First-principles data

formula & space group & method & shear modulus [GPa] & Young's modulus [GPa] & lab value \\
\hline
AuSn$_{3}$Se$_{2}$ & I4/mmm, #139 & r2SCAN+rVV10 & 26 & 68 & - \\
LuY$_{2}$CuO$_{6}$ & Cmme, #67 & r²SCAN & 56 & 149 & - \\
SnGe4Si3 & Amm2 & r2SCAN+rVV10 & 54 & 131 & - \\
SiO$_{2}$ & Im-3m, #229 & r²SCAN & 18 & 51 & SiO2 (amorphous): Young's modulus = 73.1 GPa (293 K); SiO2 (amorphous, silica glass): shear modulus = 31.2 GPa \\
Hf7C5Bi4 & P-3m1 & r²SCAN & 35 & 88 & - \\
Hf3C2Sb2 & R-3m & r²SCAN & 28 & 73 & - \\
MgCoHfO4 & P4122 & r2SCAN+U & 70 & 183 & - \\
Fe3Pt2Ga & Immm & r²SCAN & 52 & 142 & - \\